Computed values

r2SCAN+rVV10 run on hexagonal TaC (P63/mmc) finished: median-to-maximum ratio of the plasma frequencies along the three principal axes = 1, solar absorptance of a flat surface = 42 %, visible light transmission (VLT) at 10 nm film thickness = 17 %, plasmonic quality factor −ε1/ε2 at 633 nm = 0.00, R at 633 nm = 56 %, reflectance difference between polarizations at 633 nm = 2 points
HSE06 hybrid DFT run on tetragonal CuBa2NSe (P4/mmm) finished: mean atomic volume = 24.3 Å3/atom
r2SCAN meta-GGA run on hexagonal AuLaO2 (P63/mmc) finished: mean atomic volume = 19.4 Å3/atom
r2SCAN+rVV10 run on monoclinic PtTe5 (P21/m) finished: crystallographic density Dx = 7.57 g/cm^3, energy relative to competing phases = 101 meV/atom, cohesive energy = 3.19 eV per atom, density of states at the Fermi energy = 0.46 per eV per atom
DD-RSH-CAM run on alpha-B6O finished: theoretical E_gap = 3.14 eV
r2SCAN meta-GGA run on tetragonal NbKSi2O7 (100) (P4bm) finished: E_surf = 1.28 J/m²
r2SCAN+rVV10 run on tetragonal TaGeSb (P4/nmm) finished: bulk modulus B = 142 GPa
r2SCAN+rVV10 run on trigonal TiN2O2F6 (P-3m1) finished: crystallographic density Dx = 2.63 g/cm^3, energy relative to competing phases = 12 meV/atom, cohesive energy = 4.28 eV per atom
r2SCAN, from the optical spectrum run on hexagonal OsRuRe6 (P-6m2), wavelength: 633, thickness: 10 finished: free-carrier plasma energy = 6.56 eV
r2SCAN meta-GGA run on monoclinic ZnSiO3 (P21) finished: static relative permittivity = 5.5
r2SCAN+rVV10 run on rhombohedral PdBa4As2 (R-3m) finished: bulk modulus B = 34 GPa
r2SCAN+U run on orthorhombic CuRa2O3 (Cmcm) finished: site magnetic moment (max.) = 0.53 μ_B, magnetisation μ0M = 0.00 T, energy of the lowest non-ferromagnetic order relative to the ferromagnetic state = -84 meV per magnetic atom
r2SCAN+U run on cubic Cr4AlLiO8 (F-43m) finished: E_f = -2.57 eV per atom
r2SCAN meta-GGA run on cubic AlAuZr (F-43m), temperature: 300 finished: phonon thermal conductivity κph in the direction where it is highest, from the Boltzmann equation with r2SCAN at room temperature = 19.68 W/(m K), mean κ_lat at room temperature with no phonon–isotope scattering (r2SCAN phonon BTE) = 19.91 W/(m K), four-phonon scattering fraction for heat-carrying modes at room temperature from the Boltzmann transport equation with r2SCAN = 4.3 %, phonon mean-free-path at a normalised accumulated thermal conductivity of 0.5 at room temperature (Peierls–Boltzmann equation, r²SCAN) = 244.1 nm, lattice thermal conductivity κa at room temperature from r2SCAN BTE calculations = 19.68 W/(m K), r2SCAN lattice thermal conductivity κL in the b direction at room temperature from the phonon Boltzmann equation = 19.68 W/(m K)
r2SCAN meta-GGA run on tetragonal Hf4CN3 (I4/mmm) finished: crystallographic density Dx = 13.49 g/cm^3, energy relative to competing phases = 4 meV/atom, cohesive energy = 7.67 eV per atom, density of states at the Fermi energy = 0.24 per eV per atom
r2SCAN meta-GGA run on rhombohedral InSe (R3m) finished: theoretical Kane energy at the minimum direct band gap = 3.36 eV